Task: estimate the RPBE at r2SCAN's lattice result for a complex of the H interstitial and a Si dopant on an In site in ZB InP (trigonal C_3v center, charge q = 0).
Answer: H-Si bond distance at the defect in the 64-site cell with one k-point 1.538 angstrom